First-principles data

When Bi2Pb5S8 (P-3m1) is calculated with DFT-HSE06, the calculated band gap is 0.93 eV.
We ran r2SCAN+rVV10 on the orthorhombic SnMgN2 (2 1 0) surface and found that its surface energy is 2.04 J/m².
We ran DFT-r2SCAN on B_i in Cu4Zr3Ge6 (I4/mmm) and found that its binding energy of one added B atom is -2.06 eV, its volume that one added B atom takes up is 4.8 Å³ and its change of the cell's net moment with one B atom added is 0.00 μB.
When ScZr4N5 (I4/m) is calculated with DFT-r2SCAN, the net moment is 0.00 μB per atom.